Calculated properties

DFT (r2SCAN) predicts that Ba₂Pt₆SbSn [C2/m] has a real part of the dielectric function at 633 nm of -0.62 and an imaginary permittivity ε″ at 633 nm of 20.

DFT (r2SCAN) predicts that Ca₃In₈Zn₃ [Immm] has a real part of the dielectric function at 633 nm of -11 and an imaginary permittivity ε″ at 633 nm of 29.

DFT (r2SCAN) gives YV2Ge2 [I4/mmm] a real part of the dielectric function at 633 nm of 4.3 and an imaginary permittivity ε″ at 633 nm of 23.

DFT (r2SCAN) gives HfPdSb [Pnma] a real part of the dielectric function at 633 nm of 4.9 and an imaginary permittivity ε″ at 633 nm of 18.

r2SCAN+rVV10 gives Ba₃OSi [Pm3̄m] a real part of the dielectric function at 633 nm of 6.6 and an imaginary permittivity ε″ at 633 nm of 12.

r2SCAN+rVV10 predicts that PtSnTe₄ [P2/m] has a real part of the dielectric function at 633 nm of 0.85 and an imaginary permittivity ε″ at 633 nm of 30.

DFT (r2SCAN) predicts that S₄SbY₆ [Cmcm] has a real part of the dielectric function at 633 nm of -3.6 and an imaginary permittivity ε″ at 633 nm of 8.1.

DFT (r2SCAN) gives PdAu2Bi [P4/mmm] a real part of the dielectric function at 633 nm of -6.6 and an imaginary permittivity ε″ at 633 nm of 22.

r2SCAN+rVV10 gives La₃OSn [Cmmm] a real part of the dielectric function at 633 nm of -0.64 and an imaginary permittivity ε″ at 633 nm of 15.

DFT (r2SCAN) predicts that CaRh2Zn4 [P42/mnm] has a real part of the dielectric function at 633 nm of -7.2 and an imaginary permittivity ε″ at 633 nm of 16.

DFT (r2SCAN) gives Al₃Co [C2/m] a real part of the dielectric function at 633 nm of 15 and an imaginary permittivity ε″ at 633 nm of 20.

DFT (r2SCAN) gives Ag2Ta3TeS6 [Amm2] a real part of the dielectric function at 633 nm of 9.3 and an imaginary permittivity ε″ at 633 nm of 9.8.